{"formula": "bcc In", "xc": "rev-vdW-DF2", "electronic density of states near the Fermi level (within about 0.2 eV) [states/eV per atom]": 0.469, "mean carrier speed at the Fermi energy [10⁵ m/s]": 14.35, "elastic constant C11 [GPa]": 35.64, "elastic constant C12 [GPa]": 35.76, "elastic constant C44 [GPa]": 9.83}